First-principles data

cubic VRuIrGa in F$\bar{4}$3m was studied in r²SCAN, where its volume per atom equals 14 Å³ per atom.

Within r²SCAN, tetragonal Sc$_{4}$NiCu$_{3}$ in P4/mmm is found to have a volume per atom of 17 Å³ per atom.

BeHg3Te4 in I-42m was studied in MACE-MPA-0 (machine-learned potential), where its volume per atom equals 33 Å³ per atom.

tetragonal LaFeIrSi$_{2}$ in I$\bar{4}$m2 was studied in PET-OMat-S (machine-learned potential), where its volume per atom equals 17 Å³ per atom.

Within PET-OMat-S (machine-learned potential), cubic ordered ScTe$_{0.75}$Se$_{0.25}$ in Pm$\bar{3}$m is found to have a volume per atom of 24 Å³ per atom.

Within PET-OMat-S (machine-learned potential), trigonal In$_{2}$GaP$_{2}$As in P$\bar{3}$m1 is found to have a volume per atom of 21 Å³ per atom.

Within PET-OMAD-S+D3(BJ) (machine-learned potential), BaScTe3 in C2/m is found to have a volume per atom of 33 Å³ per atom.

Within rVV10, orthorhombic GeO in Pmn2$_{1}$ is found to have a volume per atom of 17 Å³ per atom.

Within GGA-PBEsol, tetragonal IrRhNi$_{2}$Al$_{4}$ in P4/mmm is found to have a volume per atom of 13 Å³ per atom.

Within rSCAN, trigonal ordered AlSi$_{0.5}$Ge$_{0.5}$O$_{3}$ in P31m is found to have a volume per atom of 11 Å³ per atom.

cubic YTiF$_{6}$ in Fm$\bar{3}$m was studied in GGA-PBEsol, where its volume per atom equals 18 Å³ per atom.

Within GGA-PBEsol, B1 NpS is found to have a volume per atom of 20 Å³ per atom.